Calculated properties

Q: What does DFT-HSE06 give for a substitutional Cd impurity in silicon (charge +1, spin 3/2, about Td symmetry, nucleus: Cd with 4 Si at 2.58 Å, part of the defect and with the most spin) (remark: the isotropic part lacks core polarization)?
A: The principal ¹¹¹Cd hyperfine value (smallest in size) is 185 MHz, the principal ¹¹¹Cd hyperfine value (middle in size) is 185 MHz and the principal ¹¹¹Cd hyperfine value (largest in size) is 185 MHz.